Calculated properties

crystal	symmetry	case	method	remark	result
Ca2PdO4	Pbam	(110) surface	r²SCAN	-	surface formation energy 1.2 J/m^2
TaZr2ScO8	#2	-	r²SCAN	-	formation enthalpy -3.6 eV atom⁻¹
Nb2SnO6	#15	-	r2SCAN with independent particles and HSE06's gap, where absorption reaches 1 per μm	by direct transitions alone, 0.13 eV above the indirect gap	threshold energy hν for an absorption coefficient of 1 per micron 2.62 eV
Li2HfWN4	Pc	-	HSE	-	theoretical smallest direct gap 3.23 eV; theoretical band-gap energy (incl. SOC) 2.78 eV